Calculated properties

At the r2SCAN level, Ac₃Au₃Sb₄ [I-43d, no. 220] shows a ρ of 10.23 g/cc, an energy above the lowest-energy combination of other phases of -90 meV/atom and a cohesive energy of 4.18 eV per atom.

At the r2SCAN+rVV10 level, GeHfSe₃ [Pnma, no. 62] shows a ρ of 6.24 g/cc, an energy above the lowest-energy combination of other phases of 14 meV/atom and a cohesive energy of 4.78 eV per atom.

At the r2SCAN level, S₁₅Ta₁₃Zn₁₄ [P-4m2, no. 115] shows a ρ of 8.01 g/cc, an energy above the lowest-energy combination of other phases of 199 meV/atom, a cohesive energy of 4.56 eV per atom and a total DOS at the Fermi energy of 0.35 per eV per atom.

At the PBEsol level, In₃LiMg₂ [P4/mmm, no. 123] shows a ρ of 5.16 g/cc, an energy above the lowest-energy combination of other phases of 3 meV/atom and a total DOS at the Fermi energy of 0.38 per eV per atom.

According to r2SCAN, ordered Ge₀.₅Si₀.₅O₂ [C222₁, no. 20] has a ρ of 3.17 g/cc, an energy above the lowest-energy combination of other phases of 51 meV/atom and a cohesive energy of 5.69 eV per atom.

At the r2SCAN level, As₆KRbSi₃Sn [C2/c, no. 15] shows a ρ of 3.95 g/cc, an energy above the lowest-energy combination of other phases of 26 meV/atom and a cohesive energy of 3.33 eV per atom.

According to r2SCAN, Rb3C6F2 [P-3m1] has a ρ of 3.30 g/cc, an energy above the lowest-energy combination of other phases of 20 meV/atom, a cohesive energy of 5.58 eV per atom and a total DOS at the Fermi energy of 0.17 per eV per atom.

According to r2SCAN, AuLa₅Te₄ [I4/m, no. 87] has a ρ of 6.93 g/cc, an energy above the lowest-energy combination of other phases of 3 meV/atom, a cohesive energy of 4.86 eV per atom and a total DOS at the Fermi energy of 0.42 per eV per atom.

At the r2SCAN level, BiILa₄O₄ [C2/m, no. 12] shows a ρ of 6.85 g/cc, an energy above the lowest-energy combination of other phases of 13 meV/atom and a cohesive energy of 6.15 eV per atom.

At the r2SCAN level, ScAsS [P3m1] shows a ρ of 3.76 g/cc, a cohesive energy of 4.78 eV per atom and a total DOS at the Fermi energy of 0.222 per eV per atom.

According to r2SCAN+U, Ta2V4O9 [Pbcn] has a ρ of 7.01 g/cc and an energy above the lowest-energy combination of other phases of 7 meV/atom.

According to r2SCAN+U, B₄NiO₇ [F-43m, no. 216] has a ρ of 3.65 g/cc and an energy above the lowest-energy combination of other phases of 128 meV/atom.

According to r2SCAN, B₅Sc₂Ti [Cmcm, no. 63] has a ρ of 3.91 g/cc, an energy above the lowest-energy combination of other phases of 48 meV/atom, a cohesive energy of 6.34 eV per atom and a total DOS at the Fermi energy of 0.31 per eV per atom.

According to r2SCAN, MnNbO₆Y [Cm, no. 8] has a ρ of 4.91 g/cc, an energy above the lowest-energy combination of other phases of 82 meV/atom and a cohesive energy of 6.32 eV per atom.

Measurements on In2Se (phase not stated) find a density of 6.17 g/cm³. At the optB86b-vdW level, In2Se [P-3m1] shows a ρ of 6.16 g/cc, an energy above the lowest-energy combination of other phases of 10 meV/atom and a total DOS at the Fermi energy of 0.29 per eV per atom.

According to r2SCAN+rVV10, Al₂CuRbTe₄ [Ama2, no. 40] has a ρ of 4.63 g/cc, an energy above the lowest-energy combination of other phases of 37 meV/atom and a cohesive energy of 3.45 eV per atom.